First-principles data

Calculations on trigonal Rh2In2Sn (P-3m1, No. 164) with DFT-PBEsol yield a resistivity times mean free path, ρλ (in the basal plane) of 10.90 10⁻¹⁶ Ω m², a resistivity times mean free path, ρλ (along c) of 17.42 10⁻¹⁶ Ω m², a Poisson's ratio (Hill average) of 0.324, a longitudinal speed of sound in a polycrystal of 4.640 km/s, a transverse speed of sound in a polycrystal of 2.366 km/s and an elastic Debye temperature of 296.6 K. With rev-vdW-DF2, we obtain for face-centered tetragonal In a resistivity times mean free path, ρλ (in the basal plane) of 7.585 10⁻¹⁶ Ω m² and a resistivity times mean free path, ρλ (along c) of 7.664 10⁻¹⁶ Ω m². Calculations on Sc2AuAl3 (R-3m) with DFT-PBEsol yield a resistivity times mean free path, ρλ (in the basal plane) of 11.93 10⁻¹⁶ Ω m², a resistivity times mean free path, ρλ (along c) of 8.269 10⁻¹⁶ Ω m², a Poisson's ratio (Hill average) of 0.238, a longitudinal speed of sound in a polycrystal of 5.830 km/s, a transverse speed of sound in a polycrystal of 3.421 km/s and an elastic Debye temperature of 433.8 K. Calculations on tetragonal Ta2W2Ti (I4mm, No. 107) with DFT-PBEsol yield a resistivity times mean free path, ρλ (in the basal plane) of 4.806 10⁻¹⁶ Ω m², a resistivity times mean free path, ρλ (along c) of 10.25 10⁻¹⁶ Ω m², a Poisson's ratio (Hill average) of 0.375, a longitudinal speed of sound in a polycrystal of 4.344 km/s, a transverse speed of sound in a polycrystal of 1.944 km/s and an elastic Debye temperature of 256.8 K. With DFT-r2SCAN, we obtain for MgPt2Ga (I4/mmm) a resistivity times mean free path, ρλ (in the basal plane) of 20.37 10⁻¹⁶ Ω m² and a resistivity times mean free path, ρλ (along c) of 6.851 10⁻¹⁶ Ω m². Calculations on hexagonal CdZrAg (P6_3/mmc, No. 194) with DFT-PBEsol yield a resistivity times mean free path, ρλ (in the basal plane) of 39.54 10⁻¹⁶ Ω m², a resistivity times mean free path, ρλ (along c) of 6.905 10⁻¹⁶ Ω m², a Poisson's ratio (Hill average) of 0.328, a longitudinal speed of sound in a polycrystal of 4.260 km/s, a transverse speed of sound in a polycrystal of 2.154 km/s and an elastic Debye temperature of 269.4 K. With DFT-r2SCAN, we obtain for Ti2WCu (P4/mmm) (on the lattice of Ti2WAl) a resistivity times mean free path, ρλ (in the basal plane) of 8.243 10⁻¹⁶ Ω m² and a resistivity times mean free path, ρλ (along c) of 10.89 10⁻¹⁶ Ω m². Calculations on tetragonal AgCuAl2 (I-4m2, No. 119) with BEEF-vdW yield a resistivity times mean free path, ρλ (in the basal plane) of 7.594 10⁻¹⁶ Ω m². With DFT-PBEsol, we obtain for tetragonal Ti2ZnGa (I4/mmm, No. 139) (using the Ti2ZnSn cell parameters) a resistivity times mean free path, ρλ (in the basal plane) of 8.002 10⁻¹⁶ Ω m² and a resistivity times mean free path, ρλ (along c) of 15.43 10⁻¹⁶ Ω m². Calculations on tetragonal ZrAu (P4/mmm, No. 123) with DFT-r2SCAN yield a resistivity times mean free path, ρλ (in the basal plane) of 5.640 10⁻¹⁶ Ω m² and a resistivity times mean free path, ρλ (along c) of 8.095 10⁻¹⁶ Ω m². Calculations on tetragonal CaCu3Ge (P4mm, No. 99) with DFT-PBEsol yield a resistivity times mean free path, ρλ (in the basal plane) of 11.81 10⁻¹⁶ Ω m², a resistivity times mean free path, ρλ (along c) of 7.332 10⁻¹⁶ Ω m², a Poisson's ratio (Hill average) of 0.331, a longitudinal speed of sound in a polycrystal of 4.604 km/s, a transverse speed of sound in a polycrystal of 2.314 km/s and an elastic Debye temperature of 303.0 K. Calculations on Pd (Fm-3m) (-1.5% biaxial strain in the (111) plane) with TPSS yield a resistivity times mean free path, ρλ (in the basal plane) of 3.885 10⁻¹⁶ Ω m², a resistivity times mean free path, ρλ (along c) of 5.004 10⁻¹⁶ Ω m², an energy relative to the unstrained cell of 6.578 meV/atom and a mean in-plane stress, positive in tension of -5.046 GPa.